compound; system; theory; remark; E_t − E_v (0/-1), Si0.75Ge0.25 [eV]
Si vacancy with added 2 H near the interface of pseudomorphic Si0.75Ge0.25 on Si(001); Si side of interface 1, d = 3.4 Å; r2SCAN; "one site in one model; the same calculation in HSE06 missed its lab check"; 0.39